{"formula": "cubic perovskite SRO", "xc": "DFT (r2SCAN)", "electrons per atom (filled shells, Ru 4d)": 5.9, "band centre from the Fermi level (filled shells, Ru 4d) [eV]": -4.35, "electrons per atom (filled shells, O 2p)": 5.0, "band centre from the Fermi level (filled shells, O 2p) [eV]": -4.60}